First-principles data

formula & system & functional & remark & average low-frequency dielectric constant at constant strain & out-of-plane static permittivity at fixed strain, fourfold axis about 55° from the film normal & smallest principal component of the clamped static dielectric tensor & second-largest principal static permittivity at constant strain & largest principal static ε$_r$ at constant strain \\
\hline
lanthanum-doped tetragonal HfO$_2$ (space group P42/nmc) with La on 6.25% of its cation sites and compensating vacancies on 1.56% of its O sites & in-plane lattice fixed to the polar phase's (111) plane at +3% biaxial strain, most stable orientation of this phase, one Hf$_{30}$La$_2$O$_{63}$ special quasirandom structure & DFT (r2SCAN) & the same calculation in r2SCAN+rVV10 missed its lab check; the tetragonal cell is distorted, and is tetragonal only on average; linear only in small fields & 38.3 & 22.7 & 19.7 & 24.2 & 71.0 \\